Calculated properties

Compound, Case, Method, Remark, log10[uptake rate on W(110) / uptake rate on SiO2] at 150 °C, log10[uptake rate on W(110) / uptake rate on SiO2] at 250 °C, log10[uptake rate on W(110) / uptake rate on SiO2] at 350 °C
bare W(110) vs. a-SiO2 (4.1 OH/nm²), "initial uptake of (cyclopentadienyl)tris(dimethylamido)hafnium after the inhibitor 1-hexyne (100 Pa; a full layer wherever it stays), precursor at 10 Pa", transition-state theory on optB88-vdW//r2SCAN+rVV10 (no better than guessing on published processes), "r2SCAN+rVV10 missed its lab check on sticking probabilities; first steps on ideal surfaces, not a film's selectivity; one patch of a glass that a learned potential made; the slab has a lower form; this approach missed its lab check on selectivity; uptake on W(110) is rough", -65.3, -54.9, -47.8